DFT results

Task: estimate the r2SCAN with HSE06's shift result for glassy arsenic-selenium (41 at.% As and 59 at.% Se) (remark: a learned potential made the glass).
Answer: refractive index at 1550 nm 2.903

Task: estimate the r2SCAN with HSE06's shift result for glassy silicon-tellurium-sulfur (15 at.% Si, 50 at.% Te and 35 at.% S) (remark: a learned potential made the glass).
Answer: refractive index at 1550 nm 3.567

Q: What does r2SCAN with HSE06's shift give for glassy germanium-arsenic-antimony-tellurium (11 at.% Ge, 39 at.% As, 20 at.% Sb and 30 at.% Te) (remark: a learned potential made the glass)?
A: The refractive index at 1550 nm is 4.725.

Q: What does r2SCAN with HSE06's shift give for glassy germanium-arsenic-tellurium-sulfur (20 at.% Ge, 48 at.% As, 17 at.% Te and 15 at.% S) (remark: a learned potential made the glass)?
A: The refractive index at 1550 nm is 3.878.

Q: What does r2SCAN with HSE06's shift give for amorphous Ge20As7S39Te34 (remark: a learned potential made the glass)?
A: The refractive index at 1550 nm is 2.878.

Task: estimate the r2SCAN with HSE06's shift result for amorphous Ge50Sb9Sn9Te32 (remark: a learned potential made the glass).
Answer: refractive index at 1550 nm 4.999

Q: What does r2SCAN with HSE06's shift give for glassy germanium-antimony-tellurium-selenium (7 at.% Ge, 18 at.% Sb, 25 at.% Te and 50 at.% Se) (remark: a learned potential made the glass)?
A: The refractive index at 1550 nm is 3.469.

Task: estimate the r2SCAN with HSE06's shift result for glassy silicon-arsenic-tellurium-selenium (31 at.% Si, 19 at.% As, 13 at.% Te and 37 at.% Se) (remark: a learned potential made the glass).
Answer: refractive index at 1550 nm 2.573

Q: What does r2SCAN with HSE06's shift give for glassy Si2Te5S3 (remark: a learned potential made the glass)?
A: The refractive index at 1550 nm is 3.187.

Task: estimate the r2SCAN with HSE06's shift result for glassy germanium-tellurium-selenium (40 at.% Ge, 5 at.% Te and 55 at.% Se) (remark: a learned potential made the glass).
Answer: refractive index at 1550 nm 2.879

Q: What does r2SCAN with HSE06's shift give for glassy germanium-tellurium-selenium (47 at.% Ge, 17 at.% Te and 36 at.% Se) (remark: a learned potential made the glass)?
A: The refractive index at 1550 nm is 3.982.

Q: What does r2SCAN with HSE06's shift give for glassy germanium-arsenic-antimony-selenium (10 at.% Ge, 20 at.% As, 35 at.% Sb and 35 at.% Se) (remark: a learned potential made the glass)?
A: The refractive index at 1550 nm is 4.137.